Calculated properties

rubidium indium molybdate [P-3m1] by r²SCAN => calculated E_gap 4.63 eV
antifluorite beryllium carbide by r2SCAN's bands fitted to HSE06's (with spin-orbit coupling) => HSE06 band gap of the underlying bands, including spin–orbit coupling 1.91 eV
Pb3TiO5 [P4/nmm] by HSE => calculated Eg^dir 2.58 eV
barium lanthanum indate [Pca21], (100)-oriented surface by r²SCAN => ionization potential (IP) 4.17 eV
KDyTe2 [R-3m], temperature: 300, grain: 20, mass of: K, mass: 133.0 by Boltzmann equation in r2SCAN, with K's mass set to 133 => relative coherence contribution to the lattice thermal conductivity at 300 K (BTE, r2SCAN, one element's mass changed) 3.32 %, relative weight of four-phonon processes in the scattering of heat-conducting phonons at 300 K after changing the mass of one atomic species (r2SCAN Boltzmann transport) 12.2 %, phonon mean free path at 50% cumulative lattice thermal conductivity at 300 K (BTE, r2SCAN, one element's mass changed) 14.3 nm, lattice thermal conductivity along the a axis at 300 K from the Boltzmann transport equation in r2SCAN with the atomic mass of one element changed 2.29 W/(m K), r2SCAN lattice thermal conductivity κ_lat in the b direction at 300 K from the Boltzmann transport equation with one element's mass altered 2.29 W/(m K), lattice thermal conductivity along the c axis at 300 K (BTE, r2SCAN, one element's mass modified) 1.43 W/(m K)
ScZrTi2As2 [I4mm] by r²SCAN => net spin moment 0.00 Bohr magnetons per atom
neodymium diantimonide [Cmce] by phonons alone in r2SCAN, at 300 K => r2SCAN electron mean free path at 300 K 8.1 nm
Sr3Ge2B6O16 [P-1] by HSE => calculated E_gap 6.61 eV
ScGeTe3 [P21/m] by r2SCAN+rVV10 => modulus of rigidity 10 GPa, E-modulus 28 GPa
antiperovskite Mn3PdN [Pm-3m] by Meep, on r2SCAN => polarization extinction ratio (PER) of the wire grid at 193 nm 19.9 dB, optical transmission through the wire-grid polarizer (WGP) at 193 nm 27 %
Mg2Si2AsP3 [C2], (101)-oriented surface by r²SCAN => surface energy 0.87 J m⁻²
zirconium ditelluride [P-3m1] by vdW-DF3-opt2 => volumetric mass density 6.50 g cm⁻³, energy relative to the most stable decomposition products -50 meV per atom, D(EF) 0.33 per eV per atom [measured: density 6.38 g/cm³]
Pt2Cu [P-3m1] by r²SCAN => compression modulus 236 GPa
ZrNbSi [I4/mmm], (001)-oriented surface by GGA-PBEsol => work function 3.14 eV
In2ZrSe3 [P21/m], (10-1)-oriented surface by r²SCAN => surface energy 0.09 J m⁻²
Pd5Al3 [Pbam], (041)-oriented surface by r²SCAN => work function 4.85 eV